Computed values

With PBE+D3(BJ), we obtain for ScVSe2Te2 (P-6m2) a density of states within about 0.2 eV of the Fermi level of 0.602 states/eV per atom, a spin polarisation near the Fermi level of -3.21 % and a largest spin moment on one atom of 1.020 μB.
With PBEsol, we obtain for ordered SnS₀.₂₅Se₀.₅Te₀.₂₅ (Pm, no. 6) (cell parameters taken from Ge₄SSe₂Te) (remark: doubtful) a density of states within about 0.2 eV of the Fermi level of 0.065 states/eV per atom.
With PBE, we obtain for Li₂ScTaTe₄ (P2/m, no. 10) a density of states within about 0.2 eV of the Fermi level of 0.499 states/eV per atom.
Calculations on Hf₄CN₃ (Pm3̄m, no. 221) with PBE yield a density of states within about 0.2 eV of the Fermi level of 0.262 states/eV per atom, a shear modulus (Hill average) of 174.4 GPa, a Young's modulus (Hill average) of 429.0 GPa, an elastic constant C11 of 570.4 GPa, an elastic constant C12 of 112.2 GPa and an elastic constant C44 of 145.1 GPa.
With PBE, we obtain for In₂O (Pn3̄m, no. 224) a density of states within about 0.2 eV of the Fermi level of 0.489 states/eV per atom, an elastic constant C11 of 49.01 GPa, an elastic constant C12 of 33.45 GPa and an elastic constant C44 of -17.06 GPa.
With PBE, we obtain for Hf₅NbC₄ (P3̄m1, no. 164) (remark: doubtful: the k-mesh, or the interpolation on it, may be too coarse) a density of states within about 0.2 eV of the Fermi level of 0.327 states/eV per atom.
Calculations on bcc Ag with PBE yield a density of states within about 0.2 eV of the Fermi level of 0.286 states/eV per atom, a mean Fermi velocity of 13.77 10⁵ m/s and an energy relative to the R-3m structure of 27.49 meV/atom.
Calculations on WGa₃ (I4/mmm, no. 139) with MS2 yield a density of states within about 0.2 eV of the Fermi level of 0.718 states/eV per atom and a mean Fermi velocity of 3.593 10⁵ m/s.